Calculated properties

* Sc2MnRu5B2 (P4/mbm, no. 127): r2SCAN magnetization M 0.21 μB per atom
* RbLiPuBr5 (C2/c, no. 15): r²SCAN+rVV10 magnetization M 0.62 μB per atom